Relaxed structures from a DFT study of Mo substituting for Ni at the (101) twin boundary in MnP-type NiSi

They can include metastable forms and reference structures, such as a clean host or a free molecule. Learned potentials proposed many of the starting structures, and made any amorphous part.

A periodic cell (MoNi111Si112), relaxed in r2SCAN with the first 40 atoms held:
224
Lattice="6.6893 7.5588 0 -6.6893 7.5588 0 0 0 26.6576" pbc="T T T"
Si -4.18 5.128 0.208
Si 2.509 5.129 0.208
Si -0.836 4.463 0.3
Ni -2.244 6.385 0.345
Ni 0.572 6.385 0.345
Ni 4.445 6.385 0.345
Si -0.836 12.023 0.3
Ni 0.572 13.943 0.345
Ni -2.636 4.137 1.7
Ni 0.964 4.137 1.699
Ni -2.636 11.696 1.7
Ni 0.964 11.696 1.699
Si 0.841 1.821 1.822
Ni -4.182 7.773 1.778
Ni 2.507 7.773 1.778
Si -2.514 9.378 1.822
Si 0.841 9.38 1.822
Si 4.175 9.378 1.822
Ni -0.835 7.816 1.908
Ni 5.854 7.816 1.908
Ni -0.835 4.036 24.75
Ni -0.835 11.595 24.75
Si -2.514 5.599 24.836
Si 0.841 5.6 24.835
Si 4.175 5.599 24.836
Si 0.841 13.159 24.835
Ni 2.507 3.994 24.88
Ni 2.507 11.553 24.88
Ni -5.725 7.917 24.958
Ni -2.636 7.916 24.958
Ni 0.964 7.916 24.958
Ni 4.053 7.916 24.958
Ni -2.244 2.605 26.313
Ni 0.572 2.605 26.313
Ni -2.244 10.165 26.313
Ni 0.572 10.164 26.313
Si -0.836 8.243 26.357
Si 5.853 8.243 26.357
Si -4.18 8.908 26.449
Si 2.509 8.908 26.449
Si -2.507 6.304 2.579
Si 0.831 6.302 2.581
Si 4.183 6.304 2.581
Si 0.833 13.862 2.579
Si -0.839 4.368 3.183
Si -0.835 11.927 3.183
Si 2.508 4.403 3.305
Si 2.508 11.966 3.307
Si -4.182 8.866 3.821
Si 2.508 8.859 3.819
Si -0.837 1.304 3.879
Si -0.837 8.864 3.878
Ni -2.508 2.865 4.015
Ni 0.829 2.868 4.016
Ni -2.504 10.426 4.016
Ni 0.834 10.424 4.015
Ni -4.182 6.612 4.125
Ni -0.841 6.575 4.13
Ni 2.506 6.606 4.124
Ni -0.833 14.133 4.13
Ni -5.844 8.217 5.444
Ni -2.517 8.217 5.443
Ni 0.845 8.211 5.437
Ni 4.173 8.21 5.438
Ni -0.843 4.364 5.485
Ni 2.509 4.363 5.527
Ni -0.827 11.924 5.485
Ni 2.509 11.925 5.529
Si 0.832 5.945 5.665
Si 4.187 5.945 5.663
Si -2.511 5.953 5.671
Si 0.841 13.513 5.674
Si -2.515 2.853 6.279
Si 0.83 2.863 6.283
Si -2.503 10.421 6.282
Si 0.842 10.412 6.279
Si -4.181 8.497 7.018
Si -0.834 8.485 6.998
Si 2.508 8.489 7.017
Si 5.852 8.485 6.999
Si -4.182 5.401 7.633
Si -0.854 5.395 7.609
Si 2.507 5.406 7.619
Si -0.82 12.955 7.609
Ni -0.849 3.132 7.837
Ni 2.508 3.139 7.848
Ni -5.848 6.984 7.792
Ni -2.516 6.984 7.787
Ni 0.829 6.984 7.768
Ni 4.184 6.984 7.764
Ni -0.825 10.691 7.836
Ni 2.508 10.693 7.857
Ni 0.814 4.764 9.126
Ni 4.206 4.761 9.124
Ni -2.517 4.767 9.176
Ni 0.845 12.331 9.177
Ni -4.182 8.495 9.281
Ni -0.826 8.47 9.257
Ni 2.506 8.481 9.282
Ni 5.849 8.472 9.258
Si 0.819 2.482 9.423
Si -2.49 10.037 9.424
Si 0.833 10.049 9.45
Si 4.183 10.045 9.45
Si 0.816 6.966 10.038
Si 4.199 6.964 10.025
Si -5.845 6.982 10.068
Si -2.514 6.979 10.051
Si 2.511 5.062 10.616
Si -4.181 5.075 10.744
Si -0.837 5.081 10.724
Si -0.836 12.644 10.725
Ni -2.499 3.584 11.433
Ni 0.777 3.552 11.38
Ni -2.449 11.111 11.381
Ni 0.821 11.143 11.429
Si -0.854 1.965 11.485
Si -0.822 9.521 11.481
Si -4.181 9.582 11.516
Si 2.504 9.551 11.505
Ni -4.163 7.243 11.623
Ni -0.852 7.229 11.602
Ni 2.518 7.227 11.551
Ni 5.843 7.233 11.599
Mo 2.513 4.727 12.986
Ni -4.203 4.948 12.982
Ni -0.662 4.953 12.99
Ni -0.984 12.508 12.992
Si -2.477 6.617 13.126
Si -5.881 6.692 13.109
Si 0.871 6.802 13.105
Si 4.149 6.784 13.118
Si -2.531 2.909 13.532
Si 0.747 2.897 13.548
Si -2.431 10.403 13.535
Si 0.848 10.558 13.557
Ni -0.837 1.165 13.683
Ni -0.78 8.735 13.681
Ni 2.472 8.736 13.677
Ni -4.214 8.757 13.689
Ni -0.888 3.443 15.072
Ni 2.512 3.397 15.107
Si -4.182 5.765 15.144
Ni -0.825 11.006 15.076
Ni 2.527 11.016 15.066
Si -0.845 5.761 15.16
Si 2.506 5.811 15.224
Ni -5.85 7.349 15.23
Ni -2.513 7.356 15.221
Ni 4.206 7.39 15.249
Si -0.836 13.324 15.16
Ni 0.803 7.381 15.25
Si -0.829 1.295 15.947
Si 2.505 8.837 15.935
Si -0.845 8.858 15.944
Si -4.184 8.821 15.957
Si -2.522 3.186 16.631
Si 0.83 3.17 16.62
Si -2.514 10.726 16.631
Si 0.848 10.752 16.61
Si -2.503 6.256 17.208
Si 0.842 6.276 17.211
Si 4.17 6.273 17.21
Si 0.827 13.813 17.21
Ni -0.821 4.7 17.376
Ni 2.504 4.705 17.397
Ni -0.855 12.259 17.375
Ni 2.506 12.264 17.386
Ni 0.826 0.965 17.506
Ni -2.5 8.522 17.505
Ni 0.831 8.555 17.505
Ni 4.181 8.551 17.508
Ni -4.183 6.908 18.808
Ni -0.832 6.908 18.811
Ni 2.506 6.92 18.825
Ni 5.844 6.908 18.811
Ni -2.503 3.202 18.882
Ni 0.833 3.198 18.882
Ni -2.512 10.756 18.886
Ni 0.825 10.761 18.875
Si -4.184 9.174 19.026
Si 2.504 9.187 19.031
Si -0.836 1.609 19.051
Si -0.841 9.169 19.05
Si -0.833 4.707 19.647
Si -0.841 12.265 19.646
Si 2.506 12.267 19.643
Si 2.507 4.712 19.654
Si -5.86 6.635 20.372
Si -2.506 6.635 20.372
Si 0.83 6.634 20.38
Si 4.182 6.634 20.38
Si 0.834 2.166 20.99
Si -2.508 9.724 20.992
Si 0.832 9.728 20.99
Si 4.184 9.726 20.993
Ni -4.182 8.141 21.128
Ni 2.507 8.146 21.129
Ni -2.515 4.431 21.213
Ni 0.839 4.431 21.22
Ni -0.836 8.141 21.175
Ni 5.853 8.14 21.176
Ni -2.513 11.989 21.219
Ni 0.84 11.991 21.213
Ni -0.838 2.794 22.529
Ni -4.182 10.388 22.533
Ni -0.838 10.353 22.529
Ni 2.506 10.389 22.532
Ni -5.858 6.646 22.639
Ni -2.506 6.645 22.639
Ni 0.829 6.645 22.644
Ni 4.185 6.644 22.644
Si -4.183 5.082 22.834
Si -0.84 5.082 22.78
Si 2.507 5.083 22.836
Si -0.835 12.641 22.78
Si -4.182 8.184 23.35
Si 2.508 8.182 23.351
Si -0.837 8.147 23.475
Si 5.853 8.148 23.476
Si 0.832 2.523 24.077
Si -2.508 10.083 24.078
Si 0.832 10.082 24.077
Si 4.182 10.083 24.078

A periodic cell (MoNi111Si112), relaxed in r2SCAN with the first 40 atoms held:
224
Lattice="6.6893 7.5588 0 -6.6893 7.5588 0 0 0 26.6576" pbc="T T T"
Si -4.18 5.128 0.208
Si 2.509 5.129 0.208
Si -0.836 4.463 0.3
Ni -2.244 6.385 0.345
Ni 0.572 6.385 0.345
Ni 4.445 6.385 0.345
Si -0.836 12.023 0.3
Ni 0.572 13.943 0.345
Ni -2.636 4.137 1.7
Ni 0.964 4.137 1.699
Ni -2.636 11.696 1.7
Ni 0.964 11.696 1.699
Si 0.841 1.821 1.822
Ni -4.182 7.773 1.778
Ni 2.507 7.773 1.778
Si -2.514 9.378 1.822
Si 0.841 9.38 1.822
Si 4.175 9.378 1.822
Ni -0.835 7.816 1.908
Ni 5.854 7.816 1.908
Ni -0.835 4.036 24.75
Ni -0.835 11.595 24.75
Si -2.514 5.599 24.836
Si 0.841 5.6 24.835
Si 4.175 5.599 24.836
Si 0.841 13.159 24.835
Ni 2.507 3.994 24.88
Ni 2.507 11.553 24.88
Ni -5.725 7.917 24.958
Ni -2.636 7.916 24.958
Ni 0.964 7.916 24.958
Ni 4.053 7.916 24.958
Ni -2.244 2.605 26.313
Ni 0.572 2.605 26.313
Ni -2.244 10.165 26.313
Ni 0.572 10.164 26.313
Si -0.836 8.243 26.357
Si 5.853 8.243 26.357
Si -4.18 8.908 26.449
Si 2.509 8.908 26.449
Si -2.506 6.304 2.579
Si 0.831 6.303 2.579
Si 4.181 6.304 2.58
Si 0.833 13.862 2.581
Si -0.837 4.371 3.183
Si -0.837 11.927 3.182
Si 2.506 4.405 3.306
Si 2.51 11.964 3.306
Si -4.182 8.864 3.821
Si 2.507 8.864 3.821
Si -0.837 1.302 3.877
Si -0.838 8.867 3.877
Ni -2.503 2.866 4.015
Ni 0.827 2.867 4.015
Ni -2.508 10.427 4.016
Ni 0.832 10.427 4.016
Ni -4.178 6.612 4.125
Ni -0.838 6.577 4.13
Ni 2.503 6.612 4.125
Ni -0.838 14.129 4.13
Ni -5.85 8.212 5.438
Ni -2.512 8.218 5.444
Ni 0.839 8.219 5.443
Ni 4.177 8.212 5.438
Ni -0.836 4.369 5.486
Ni 2.499 4.366 5.527
Ni -0.835 11.924 5.484
Ni 2.517 11.924 5.527
Si 4.177 5.946 5.663
Si -2.503 5.954 5.673
Si 0.83 5.956 5.674
Si 0.84 13.506 5.664
Si -2.498 2.856 6.28
Si 0.823 2.856 6.279
Si -2.511 10.423 6.282
Si 0.835 10.423 6.282
Si -4.183 8.493 7.004
Si -0.837 8.494 7.013
Si 2.509 8.493 7.004
Si 5.852 8.486 7.012
Si -4.166 5.405 7.623
Si -0.839 5.395 7.619
Si 2.488 5.406 7.622
Si -0.839 12.959 7.605
Ni 2.494 3.137 7.841
Ni -5.853 6.986 7.767
Ni -2.503 6.987 7.789
Ni 0.825 6.987 7.791
Ni 4.175 6.986 7.764
Ni -0.838 10.698 7.843
Ni 2.518 10.695 7.841
Ni -0.837 3.134 7.853
Ni 4.159 4.765 9.124
Ni 0.856 12.325 9.125
Ni -2.498 4.772 9.177
Ni 0.824 4.774 9.177
Ni -4.19 8.475 9.258
Ni -0.838 8.497 9.281
Ni 2.514 8.475 9.258
Ni 5.854 8.483 9.282
Si 0.837 2.492 9.45
Si -2.527 10.042 9.424
Si 0.851 10.042 9.424
Si 4.179 10.049 9.45
Si -5.837 6.968 10.034
Si 4.163 6.968 10.028
Si -2.502 6.983 10.056
Si 0.824 6.985 10.063
Si -0.838 12.627 10.615
Si -4.182 5.084 10.724
Si -0.836 5.079 10.745
Si 2.507 5.088 10.724
Ni -2.521 3.588 11.431
Ni 0.847 3.588 11.431
Ni -2.57 11.116 11.38
Ni 0.891 11.115 11.38
Si -0.838 1.996 11.505
Si -4.199 9.526 11.484
Si 2.521 9.527 11.483
Si -0.841 9.585 11.517
Ni -4.175 7.234 11.6
Ni -0.847 7.246 11.625
Ni 2.51 7.236 11.598
Ni 5.847 7.231 11.552
Ni -4.349 4.954 12.99
Ni -0.827 4.952 12.983
Ni 2.662 4.954 12.991
Mo -0.841 12.292 12.986
Si -2.544 6.643 13.122
Si 0.864 6.678 13.114
Si -5.889 6.799 13.109
Si 4.21 6.795 13.114
Si -2.493 2.946 13.54
Si 0.82 2.972 13.55
Si -2.59 10.423 13.538
Si 0.922 10.446 13.546
Ni -0.829 1.181 13.677
Ni -4.217 8.733 13.682
Ni 2.525 8.731 13.682
Ni -0.822 8.76 13.689
Ni 2.484 3.447 15.076
Ni -0.845 3.46 15.065
Si -0.838 5.768 15.146
Ni -0.84 10.96 15.105
Ni 2.548 11.007 15.076
Si -4.177 5.767 15.159
Si 2.502 5.766 15.16
Ni -5.827 7.387 15.249
Ni -2.504 7.357 15.225
Ni 0.831 7.355 15.229
Si -0.84 13.372 15.225
Ni 4.15 7.39 15.251
Si -0.836 1.282 15.934
Si -4.172 8.858 15.946
Si 2.501 8.859 15.948
Si -0.835 8.825 15.957
Si -2.495 3.191 16.626
Si 0.822 3.193 16.616
Si -2.507 10.729 16.628
Si 0.836 10.731 16.623
Si -2.515 6.257 17.208
Si 0.843 6.258 17.21
Si 4.19 6.276 17.211
Si 0.827 13.837 17.21
Ni -0.835 4.706 17.387
Ni 2.526 4.702 17.376
Ni -0.835 12.266 17.398
Ni 2.49 12.263 17.375
Ni 0.836 0.998 17.506
Ni -2.514 8.525 17.506
Ni 0.842 8.527 17.506
Ni 4.183 8.555 17.508
Ni -4.189 6.913 18.806
Ni -0.837 6.906 18.812
Ni 2.515 6.913 18.806
Ni 5.852 6.92 18.831
Ni -2.516 3.204 18.881
Ni 0.842 3.204 18.877
Ni -2.507 10.758 18.884
Ni 0.832 10.758 18.883
Si -0.837 1.623 19.045
Si -4.179 9.178 19.037
Si -0.838 9.168 19.04
Si 2.505 9.178 19.037
Si -0.836 4.704 19.648
Si 2.513 4.714 19.642
Si 2.504 12.273 19.642
Si -0.836 12.267 19.658
Si -5.855 6.635 20.381
Si -2.508 6.636 20.372
Si 0.834 6.636 20.372
Si 4.182 6.635 20.381
Si 0.84 2.17 20.991
Si -2.507 9.726 20.991
Si 0.836 9.726 20.991
Si 4.179 9.728 20.992
Ni -4.18 8.14 21.131
Ni 2.509 8.14 21.132
Ni -2.515 4.432 21.214
Ni 0.843 4.433 21.214
Ni -0.835 8.143 21.17
Ni 5.854 8.147 21.171
Ni -2.516 11.991 21.22
Ni 0.845 11.991 21.22
Ni -0.838 2.794 22.526
Ni -4.181 10.39 22.535
Ni -0.837 10.352 22.528
Ni 2.507 10.39 22.535
Ni -5.857 6.646 22.643
Ni -2.504 6.646 22.639
Ni 0.829 6.646 22.639
Ni 4.183 6.645 22.644
Si -4.18 5.083 22.837
Si -0.837 5.082 22.778
Si 2.506 5.083 22.837
Si -0.837 12.642 22.78
Si -4.181 8.185 23.352
Si 2.508 8.184 23.352
Si -0.837 8.147 23.473
Si 5.853 8.147 23.473
Si 0.832 2.523 24.077
Si -2.506 10.083 24.078
Si 0.832 10.082 24.078
Si 4.183 10.082 24.078

A slab (MoNi111Si112), relaxed in r2SCAN with the first 40 atoms held:
224
Lattice="6.6893 7.5588 0 -6.6893 7.5588 0 0 0 38.27" pbc="T T F"
Ni -0.835 4.032 16.086
Ni -0.835 11.591 16.086
Ni 2.51 3.987 16.232
Si -2.513 5.596 16.167
Si 0.843 5.596 16.166
Si 4.176 5.596 16.167
Ni 2.51 11.546 16.232
Si 0.843 13.155 16.166
Ni -5.717 7.916 16.297
Ni -2.641 7.917 16.297
Ni 0.972 7.916 16.297
Ni 4.048 7.916 16.297
Ni -2.233 2.606 17.647
Ni 0.563 2.605 17.648
Ni -2.233 10.165 17.647
Ni 0.563 10.163 17.648
Si -0.835 8.24 17.679
Si 5.854 8.24 17.679
Si -4.179 8.942 17.774
Si 2.51 8.942 17.774
Si -4.178 5.164 18.203
Si 2.511 5.164 18.203
Si -0.835 4.461 18.295
Ni -2.232 6.383 18.331
Ni 0.562 6.382 18.329
Ni 4.457 6.383 18.331
Si -0.835 12.02 18.295
Ni 0.562 13.941 18.329
Ni -2.638 4.144 19.686
Ni 0.971 4.143 19.681
Ni -2.638 11.704 19.686
Ni 0.971 11.702 19.681
Si 0.845 1.825 19.814
Ni -4.18 7.777 19.752
Ni 2.509 7.777 19.752
Si -2.514 9.383 19.81
Si 0.845 9.383 19.814
Si 4.175 9.383 19.81
Ni -0.833 7.823 19.89
Ni 5.856 7.823 19.89
Ni -0.835 3.483 6.493
Ni 2.509 3.48 6.497
Si -4.18 5.721 6.549
Si 2.51 5.721 6.549
Ni -5.849 7.279 6.548
Ni -2.511 7.28 6.549
Ni 0.841 7.28 6.548
Ni 4.179 7.28 6.549
Ni -0.835 11.041 6.493
Ni 2.509 11.039 6.497
Si -0.835 5.725 6.551
Si -0.835 13.283 6.551
Si -0.836 1.274 7.085
Si -4.181 8.832 7.095
Si -0.835 8.832 7.086
Si 2.51 8.832 7.094
Si -2.506 3.148 7.88
Si 0.835 3.148 7.88
Si -2.506 10.707 7.88
Si 0.835 10.706 7.88
Si -2.506 6.268 8.539
Si 0.837 6.268 8.539
Si 4.183 6.268 8.539
Si 0.837 13.827 8.539
Ni -0.835 4.716 8.749
Ni 2.51 4.717 8.748
Ni -0.835 12.275 8.749
Ni 2.51 12.276 8.748
Ni 0.831 0.975 8.789
Ni -2.503 8.533 8.788
Ni 0.832 8.533 8.789
Ni 4.187 8.534 8.788
Ni -4.18 6.922 10.15
Ni 2.51 6.922 10.15
Ni -2.508 3.211 10.178
Ni 0.836 3.211 10.178
Ni -0.835 6.92 10.156
Ni 5.854 6.92 10.156
Ni -2.508 10.77 10.178
Ni 0.836 10.77 10.178
Si -0.837 1.619 10.32
Si -4.181 9.183 10.303
Si -0.836 9.178 10.32
Si 2.508 9.183 10.303
Si -0.834 4.714 10.988
Si 2.511 4.719 10.983
Si -0.834 12.272 10.988
Si 2.511 12.278 10.983
Si -5.854 6.638 11.704
Si -2.505 6.638 11.705
Si 0.836 6.638 11.704
Si 4.184 6.638 11.705
Si 0.837 2.176 12.283
Si -2.505 9.734 12.283
Si 0.837 9.735 12.283
Si 4.184 9.734 12.283
Ni -4.18 8.158 12.445
Ni 2.51 8.158 12.446
Ni -0.833 8.156 12.487
Ni 5.856 8.156 12.488
Ni -2.512 4.431 12.55
Ni 0.845 4.431 12.551
Ni -2.512 11.989 12.551
Ni 0.845 11.99 12.551
Ni -0.836 2.787 13.848
Ni -0.836 10.346 13.848
Ni -4.18 10.383 13.854
Ni 2.509 10.383 13.854
Ni -5.858 6.643 13.975
Ni -2.504 6.643 13.975
Ni 0.832 6.643 13.975
Ni 4.186 6.643 13.975
Si -0.835 5.077 14.112
Si -0.835 12.636 14.112
Si -4.18 5.075 14.173
Si 2.51 5.074 14.173
Si -4.18 8.181 14.673
Si 2.51 8.181 14.674
Si -0.835 8.145 14.798
Si 5.854 8.146 14.798
Si 0.834 2.522 15.405
Si -2.506 10.081 15.405
Si 0.834 10.081 15.405
Si 4.183 10.081 15.405
Si -2.504 6.312 20.576
Si 0.839 6.308 20.568
Si 4.185 6.309 20.571
Si 0.829 13.866 20.57
Si -0.831 4.373 21.18
Si -0.834 11.932 21.182
Si 2.509 4.409 21.305
Si 2.507 11.969 21.304
Si -4.188 8.862 21.807
Si 2.517 8.865 21.806
Si -0.842 1.309 21.864
Si -0.824 8.864 21.865
Ni -2.504 2.874 22.012
Ni 0.83 2.871 22.008
Ni -2.502 10.426 21.996
Ni 0.836 10.431 22.009
Ni -4.192 6.612 22.123
Ni -0.822 6.576 22.128
Ni 2.513 6.613 22.125
Ni -0.84 14.137 22.131
Ni -5.873 8.218 23.44
Ni -2.51 8.206 23.41
Ni 0.873 8.22 23.44
Ni 4.177 8.229 23.445
Ni -0.819 4.378 23.493
Ni 2.517 4.381 23.536
Ni -0.838 11.939 23.495
Ni 2.496 11.938 23.535
Si -2.505 5.939 23.651
Si 0.85 5.965 23.699
Si 4.185 5.97 23.691
Si 0.824 13.525 23.699
Si -2.505 2.873 24.283
Si 0.839 2.866 24.279
Si -2.505 10.406 24.253
Si 0.832 10.425 24.28
Si -0.841 0.948 25.029
Si -4.189 8.495 24.956
Si -0.822 8.488 24.952
Si 2.518 8.513 25.034
Si -0.812 5.409 25.643
Si -4.203 5.417 25.657
Si 2.532 5.409 25.663
Ni -2.507 6.982 25.725
Si -0.857 12.961 25.651
Ni 2.534 3.146 25.835
Ni -0.831 3.159 25.85
Ni -5.878 6.992 25.829
Ni 0.861 6.991 25.828
Ni 4.183 7.008 25.814
Ni -0.859 10.702 25.83
Ni 2.506 10.721 25.855
Ni -2.505 4.745 27.187
Ni 0.883 4.801 27.227
Ni -4.191 8.442 27.189
Ni -0.82 8.441 27.189
Ni 0.791 12.361 27.229
Ni -0.824 0.966 27.311
Ni 4.186 4.774 27.265
Ni 2.501 8.525 27.31
Si 0.849 2.532 27.396
Si 0.827 10.091 27.397
Si -2.506 10.079 27.466
Si 4.183 10.083 27.484
Si -2.505 6.922 27.931
Si 4.184 7.008 28.053
Si -5.861 6.993 28.176
Si 0.848 6.992 28.175
Si -4.209 5.026 28.785
Si -0.804 5.026 28.782
Si 2.543 5.125 28.874
Si -0.866 12.685 28.875
Si -4.164 9.456 29.173
Si -0.849 9.455 29.173
Si -0.801 2.07 29.424
Si 2.476 9.629 29.425
Ni 0.976 3.52 29.494
Ni 0.7 11.079 29.494
Ni -2.507 3.604 29.58
Ni -3.965 7.237 29.595
Ni -1.047 7.236 29.596
Ni 2.658 7.316 29.69
Ni 5.708 7.317 29.691
Mo -2.506 11.072 29.973
Si 4.183 5.896 30.85
Ni -4.526 5.132 30.97
Ni -0.486 5.133 30.968
Ni 2.006 5.263 31.109
Si -5.753 7.155 31.092
Si 0.742 7.155 31.093
Ni -0.329 12.825 31.111
Si -2.506 6.084 31.246
Ni -4.64 9.184 31.25
Ni -0.374 9.182 31.25
Si -2.507 8.523 31.26
Si 4.182 9.535 31.331
Ni -0.352 1.478 31.509
Ni 2.027 9.038 31.51
Si 0.784 3.422 31.813
Si 0.887 10.981 31.814

A slab (MoNi111Si112), relaxed in r2SCAN with the first 40 atoms held:
224
Lattice="6.6893 7.5588 0 -6.6893 7.5588 0 0 0 38.27" pbc="T T F"
Ni -0.835 4.032 16.086
Ni -0.835 11.591 16.086
Ni 2.51 3.987 16.232
Si -2.513 5.596 16.167
Si 0.843 5.596 16.166
Si 4.176 5.596 16.167
Ni 2.51 11.546 16.232
Si 0.843 13.155 16.166
Ni -5.717 7.916 16.297
Ni -2.641 7.917 16.297
Ni 0.972 7.916 16.297
Ni 4.048 7.916 16.297
Ni -2.233 2.606 17.647
Ni 0.563 2.605 17.648
Ni -2.233 10.165 17.647
Ni 0.563 10.163 17.648
Si -0.835 8.24 17.679
Si 5.854 8.24 17.679
Si -4.179 8.942 17.774
Si 2.51 8.942 17.774
Si -4.178 5.164 18.203
Si 2.511 5.164 18.203
Si -0.835 4.461 18.295
Ni -2.232 6.383 18.331
Ni 0.562 6.382 18.329
Ni 4.457 6.383 18.331
Si -0.835 12.02 18.295
Ni 0.562 13.941 18.329
Ni -2.638 4.144 19.686
Ni 0.971 4.143 19.681
Ni -2.638 11.704 19.686
Ni 0.971 11.702 19.681
Si 0.845 1.825 19.814
Ni -4.18 7.777 19.752
Ni 2.509 7.777 19.752
Si -2.514 9.383 19.81
Si 0.845 9.383 19.814
Si 4.175 9.383 19.81
Ni -0.833 7.823 19.89
Ni 5.856 7.823 19.89
Ni -0.835 3.483 6.493
Ni 2.509 3.48 6.496
Si -4.181 5.721 6.548
Si 2.511 5.721 6.548
Ni -5.85 7.279 6.548
Ni -2.512 7.28 6.549
Ni 0.842 7.279 6.548
Ni 4.18 7.279 6.549
Ni -0.835 11.04 6.493
Ni 2.509 11.039 6.496
Si -0.835 5.726 6.551
Si -0.835 13.282 6.55
Si -0.835 1.274 7.085
Si -4.182 8.832 7.095
Si -0.836 8.831 7.086
Si 2.51 8.832 7.094
Si -2.506 3.148 7.88
Si 0.835 3.148 7.88
Si -2.506 10.706 7.88
Si 0.835 10.706 7.88
Si -2.507 6.268 8.539
Si 0.837 6.268 8.538
Si 4.184 6.268 8.539
Si 0.836 13.827 8.539
Ni -0.835 4.717 8.748
Ni 2.51 4.717 8.748
Ni -0.835 12.274 8.749
Ni 2.509 12.276 8.748
Ni 0.831 0.975 8.788
Ni -2.503 8.533 8.788
Ni 0.832 8.533 8.788
Ni 4.188 8.533 8.788
Ni -4.18 6.922 10.15
Ni 2.51 6.922 10.15
Ni -2.508 3.211 10.178
Ni 0.836 3.211 10.178
Ni -0.835 6.919 10.156
Ni 5.854 6.919 10.156
Ni -2.508 10.769 10.178
Ni 0.836 10.769 10.178
Si -0.837 1.619 10.32
Si -4.181 9.183 10.303
Si -0.837 9.178 10.319
Si 2.509 9.183 10.303
Si -0.834 4.714 10.988
Si 2.511 4.719 10.983
Si -0.834 12.272 10.988
Si 2.511 12.278 10.983
Si -5.854 6.637 11.704
Si -2.505 6.638 11.705
Si 0.835 6.638 11.704
Si 4.184 6.638 11.705
Si 0.837 2.176 12.283
Si -2.505 9.734 12.283
Si 0.837 9.735 12.283
Si 4.184 9.734 12.283
Ni -4.18 8.157 12.445
Ni 2.51 8.157 12.445
Ni -0.834 8.156 12.487
Ni 5.856 8.156 12.488
Ni -2.512 4.431 12.551
Ni 0.845 4.431 12.551
Ni -2.512 11.989 12.551
Ni 0.845 11.99 12.551
Ni -0.836 2.787 13.848
Ni -0.836 10.346 13.849
Ni -4.18 10.383 13.854
Ni 2.509 10.383 13.854
Ni -5.858 6.643 13.975
Ni -2.504 6.643 13.975
Ni 0.832 6.643 13.975
Ni 4.186 6.643 13.975
Si -0.835 5.077 14.112
Si -0.835 12.636 14.112
Si -4.18 5.074 14.173
Si 2.51 5.074 14.173
Si -4.18 8.181 14.673
Si 2.51 8.181 14.673
Si -0.835 8.145 14.798
Si 5.854 8.145 14.798
Si 0.835 2.522 15.405
Si -2.506 10.081 15.405
Si 0.834 10.081 15.405
Si 4.183 10.08 15.405
Si -2.505 6.31 20.571
Si 0.834 6.308 20.569
Si 4.185 6.31 20.572
Si 0.833 13.867 20.569
Si -0.833 4.373 21.174
Si -0.832 11.929 21.177
Si 2.508 4.407 21.304
Si 2.508 11.967 21.302
Si -4.18 8.864 21.811
Si 2.511 8.861 21.811
Si -0.836 1.302 21.871
Si -0.833 8.864 21.87
Ni -2.503 2.867 22.008
Ni 0.83 2.869 22.008
Ni -2.503 10.428 22.007
Ni 0.835 10.426 22.011
Ni -4.183 6.614 22.121
Ni -0.833 6.577 22.125
Ni 2.507 6.613 22.122
Ni -0.834 14.132 22.126
Ni -5.847 8.215 23.446
Ni -2.511 8.22 23.436
Ni 0.846 8.22 23.449
Ni 4.178 8.21 23.439
Ni -0.831 4.374 23.482
Ni 2.504 4.378 23.532
Ni -0.829 11.93 23.485
Ni 2.51 11.93 23.531
Si 4.182 5.949 23.671
Si -2.508 5.953 23.664
Si 0.838 5.964 23.684
Si 0.84 13.519 23.684
Si -2.505 2.852 24.273
Si 0.827 2.861 24.277
Si -2.505 10.422 24.274
Si 0.843 10.419 24.283
Si -4.183 8.498 25.009
Si -0.835 8.5 25.015
Si 2.515 8.488 25.024
Si 5.859 8.494 25.017
Si -4.183 5.398 25.649
Si -0.845 5.404 25.604
Si -0.82 12.959 25.611
Si 2.506 5.415 25.657
Ni -0.848 3.141 25.839
Ni 2.505 3.149 25.837
Ni -5.849 6.985 25.826
Ni -2.514 6.989 25.763
Ni 0.824 6.997 25.823
Ni 4.199 6.984 25.779
Ni -0.831 10.703 25.841
Ni 2.522 10.697 25.852
Ni -2.486 4.73 27.191
Ni 0.792 4.787 27.167
Ni -2.467 12.326 27.17
Ni 0.822 12.332 27.193
Ni -4.195 8.472 27.277
Ni -0.849 8.52 27.293
Ni 2.518 8.482 27.288
Ni 5.873 8.478 27.296
Si 0.838 2.498 27.399
Si -2.542 10.08 27.437
Si 0.853 10.056 27.424
Si 4.196 10.051 27.486
Si -2.502 6.939 27.991
Si 4.214 6.944 28.022
Si -5.841 6.96 28.169
Si 0.78 7.008 28.15
Si -4.161 5.029 28.736
Si 2.465 5.093 28.678
Si -0.835 5.062 28.779
Si -0.808 12.589 28.819
Si -0.792 1.969 29.439
Ni 0.871 3.524 29.394
Si -4.149 9.506 29.437
Si -0.924 9.637 29.402
Ni 0.917 11.046 29.45
Si 2.552 9.499 29.452
Ni -2.634 11.214 29.483
Ni -2.491 3.583 29.633
Ni -4.004 7.197 29.624
Ni 2.613 7.208 29.575
Ni 5.739 7.177 29.688
Ni -1.041 7.28 29.656
Si 4.087 5.922 30.801
Ni 2.021 5.122 30.933
Si -2.489 5.878 30.907
Ni -0.45 5.026 30.977
Ni 2.163 12.601 30.968
Si -5.804 6.928 31.095
Si 0.731 7.036 31.089
Mo -0.661 12.093 31.202
Ni -0.258 9.138 31.411
Si 4.287 9.516 31.377
Ni -0.299 1.263 31.518
Ni 2.244 8.676 31.544
Ni -4.445 8.907 31.534
Si -2.388 10.052 31.483
Si 0.896 3.15 31.647
Si 1.349 10.665 31.781
